DFT results

| Crystal | Case | Functional | Remark | Result |
|---|---|---|---|---|
| isomerization of the cyclic adsorbate cyclo[CCCHCHCHCH]* to ring-opened CCHCHCHCHC* on Pt(111) | - | optB88-vdW//rev-vdW-DF2 | the same calculation in rev-vdW-DF2 missed its lab check | activation energy from the adsorbed reactant 1.41 eV |
| reaction Rh(MeCp)(chd)* → Rh(chd)* + (MeCp)* on Rh(111) precovered with 7.6 O per nm² | 1.57 nm² cell, chd: 1,3-cyclohexadiene | r2SCAN+rVV10//rev-vdW-DF2 | the same calculation in rev-vdW-DF2 missed its lab check on clean surfaces' barriers; includes a transfer of charge that depends on the cell, and is probably overstated; the layer has a lower arrangement that the search missed; the energy of spin polarization is rev-vdW-DF2's; the search may have missed a lower arrangement of the layer; the slab's lower magnetic state isn't used | activation energy from the adsorbed reactant 1.00 eV |
| SiH4* → SiH3* + H* on Ni/Si-terminated NiSi(111) with 0.6 iPr-dad per nm² | 1.54 nm² cell, iPr-dad: 1,4-diisopropyl-1,4-diazabutadiene | RPBE//rev-vdW-DF2 | the reactant is unbound in this method, so this means little | activation energy from the adsorbed reactant 0.31 eV |
| reaction TiCpCl2* → TiCl2* + (Cp)* on Si/Ti-terminated Ti5Si3(0001) | - | optB88-vdW//rev-vdW-DF2 | the same calculation in rev-vdW-DF2 missed its lab check; the program warned about an electronic state; an adsorbate's ring lies on the surface, and has nearly left its metal | activation energy from the adsorbed reactant 0.70 eV |
| reaction (CH3)2NNH2* → CH3N(CH2)NH2* + H* on Ir(111) precovered with 1.9 hfac per nm² | 1.61 nm² cell, hfac: hexafluoroacetylacetonate | r2SCAN+rVV10//rev-vdW-DF2 | the same calculation in rev-vdW-DF2 missed its lab check on clean surfaces' barriers | activation energy from the adsorbed reactant 0.78 eV |
| the reaction Al(CH3)Br* → AlBr* + CH3* on Al-terminated D023-ZrAl3(110) | - | RPBE//rev-vdW-DF2 | - | activation energy from the adsorbed reactant 0.44 eV |
| reaction Co(acac)2* → Co(CH3C(O)CHC(CH2)O)(acac)* + H* on Co/Si-terminated CoSi(100) precovered with 14.1 Si per nm² | 1.56 nm² cell, acac: acetylacetonate | RPBE//rev-vdW-DF2 | the surface itself rearranges; an adsorbed state may be short-lived; the reactant is unbound in this method, so this means little | activation energy from the adsorbed reactant 1.26 eV |
| H2O* → OH* + H* on Mo(110) precovered with 4.5 N(CH3)2/nm² | 1.12 nm² cell | r2SCAN+rVV10//rev-vdW-DF2 | the same calculation in rev-vdW-DF2 missed its lab check on clean surfaces' barriers; the layer rearranges into a higher form than its reference, and a lower one may exist | activation energy from the adsorbed reactant 0.41 eV; E_a of the reverse step, with the products adsorbed apart as the reference 2.13 eV |
| reaction Ta(NH2)(Cp)* → Ta(NH2)* + (Cp)* on N-terminated ε-TaN(10-11) | - | rev-vdW-DF2 | this method missed its lab check; the saddle has no imaginary mode on a rigid slab; the surface itself rearranges | activation energy from the adsorbed reactant 2.39 eV |
| Zn(C2H5)2F* → Zn(C2H5)2* + F* on W(110) | - | r2SCAN+rVV10//rev-vdW-DF2 | the same calculation in rev-vdW-DF2 missed its lab check; an adsorbate has partly split; further bonds break past the saddle | activation energy from the adsorbed reactant 0.10 eV |
| SiH3Cl* scission to SiH2Cl* + H* on Si-terminated IrSi (011) (axis convention b < a < c) precovered by 7.6 Si nm⁻² | 1.57 nm² cell | r2SCAN+rVV10//rev-vdW-DF2 | the same calculation in rev-vdW-DF2 missed its lab check on clean surfaces' barriers | activation energy from the adsorbed reactant 0.21 eV; E_a of the reverse step, with the products adsorbed apart as the reference 1.40 eV; E_TS relative to the gas-phase reactant -0.20 eV; transition-state energy relative to that on the clean surface, both referenced to the gas phase 0.29 eV |
| the reaction Ti(N(CH3)2)2Cl2* → Ti(N(CH3)2)2Cl* + Cl* on Al-terminated Al3Ti(110) precovered with 17.1 H per nm² | 1.4 nm² cell | RPBE//rev-vdW-DF2 | the layer rearranges into a higher form than its reference, and a lower one may exist; the barrier may be far too high, as the path may not begin at the reactant's lowest pose; the search may have missed a lower arrangement of the layer; the reactant is unbound in this method, so this means little; the top lies below the separated reactants or products | activation energy from the adsorbed reactant -0.09 eV |
| reaction Al(N(CH3)2)2(iPr-amd)* → Al(N(CH3)2)(iPr-amd)* + N(CH3)2* on Al-terminated Ni2Al3(10-11) | iPr-amd: N,N'-diisopropylacetamidinate | rev-vdW-DF2 | this method missed its lab check | activation energy from the adsorbed reactant 0.42 eV; E_TS relative to the gas-phase reactant -2.10 eV |
| splitting of surface-bound MoP(PF3)4 into surface-bound Mo(PF3)4 and one phosphorus adatom on the (001) face of beta-Mo2N terminated by molybdenum and nitrogen | - | rev-vdW-DF2 | this method missed its lab check; a pose with a barely broken bond is lower; only an estimate, as no saddle converged | activation energy from the adsorbed reactant 0.05 eV |
| the reaction SiCl2OC(CH3)(CHC(CH3)(O))* → acac* + SiCl2* on Co/Si-terminated CoSi2(110) | acac: acetylacetonate | rev-vdW-DF2 | this method missed its lab check | activation energy from the adsorbed reactant 0.47 eV |
| reaction SiH3CH3* → SiH2CH3* + H* on Si-terminated tetragonal MoSi2(112) precovered with 3.6 (Cp) per nm² | 1.65 nm² cell | rev-vdW-DF2 | this method missed its lab check on clean surfaces' barriers; the layer rearranges into a higher form than its reference, and a lower one may exist; the search may have missed a lower arrangement of the layer | activation energy from the adsorbed reactant 1.09 eV; E_a of the reverse step, with the products adsorbed apart as the reference 1.09 eV; E_TS relative to the gas-phase reactant 0.78 eV |
| decomposition of adsorbed Hf(HBr)(NH)Br3 to adsorbed Hf(NH)Br3 and adsorbed HBr on Hf/N-terminated HfN(100) | - | rev-vdW-DF2 | this method missed its lab check; freeing the products takes more than this barrier; only an estimate, as no saddle converged; a reactant or product has no intact minimum | activation energy from the adsorbed reactant 0.26 eV |
| elementary step *SiI2CH3 → *SiICH3 + *I over Sc/Si-terminated ScSi(010) (lattice parameters ordered c < a < b) | - | r2SCAN+rVV10//rev-vdW-DF2 | the same calculation in rev-vdW-DF2 missed its lab check; further bonds break past the saddle; the top lies below the separated reactants or products | activation energy from the adsorbed reactant 0.06 eV |
| the reaction HCHO* → HCO* + H* on Si-terminated Mo5Si3(110) | - | r2SCAN+rVV10//rev-vdW-DF2 | the same calculation in rev-vdW-DF2 missed its lab check | activation energy from the adsorbed reactant 0.93 eV; E_TS relative to the gas-phase reactant -1.19 eV |
| Ru(acac)2(CO)2* -> Ru(acac)2(CO)* + CO* on Ru(10-15), O precoverage 5.9 per nm² | 1.69 nm² cell, acac: acetylacetonate | optB88-vdW//rev-vdW-DF2 | the same calculation in rev-vdW-DF2 missed its lab check on clean surfaces' barriers; the layer rearranges into a higher form than its reference, and a lower one may exist; the search may have missed a lower arrangement of the layer | activation energy from the adsorbed reactant 0.06 eV |
| SiH3Cl* → SiH2Cl* + H* on Ru/Si-terminated RuSi(110) (CsCl-type) with 7.2 Cl per nm² already adsorbed | 0.97 nm² cell | r2SCAN+rVV10//rev-vdW-DF2 | the same calculation in rev-vdW-DF2 missed its lab check on clean surfaces' barriers; the layer rearranges into a higher form than its reference, and a lower one may exist; the surface itself rearranges | activation energy from the adsorbed reactant 0.37 eV |
| reaction Ti(CH3CH(CH3)O)4* → Ti(CH3CH(CH3)O)3(CH3C(CH3)O)* + H* on Si/Ti-terminated C54-TiSi2(131) (axes a < b < c) | - | optB88-vdW//rev-vdW-DF2 | the same calculation in rev-vdW-DF2 missed its lab check | activation energy from the adsorbed reactant 1.32 eV; E_TS relative to the gas-phase reactant -2.69 eV |
| reaction Ru(Me-amd)(CO)* → Ru(Me-amd)* + CO* on Al/Ru-terminated RuAl(110) | Me-amd: N,N'-dimethylacetamidinate | rev-vdW-DF2 | this method missed its lab check | activation energy from the adsorbed reactant 0.60 eV |
| reaction (MeCp)* → cyclo[C(CH2)CHCHCHCH]* + H* on Si-terminated HfSi(210) (axes b < c < a) | - | rev-vdW-DF2 | this method missed its lab check | activation energy from the adsorbed reactant 1.03 eV |
| reaction AlH3(N(CH3)3)* → AlH2(N(CH3)3)* + H* on Al/Ni-terminated NiAl(110) precovered with 3.0 (EtCp) per nm² | 1.64 nm² cell | r2SCAN+rVV10//rev-vdW-DF2 | the same calculation in rev-vdW-DF2 missed its lab check on clean surfaces' barriers | activation energy from the adsorbed reactant 0.18 eV |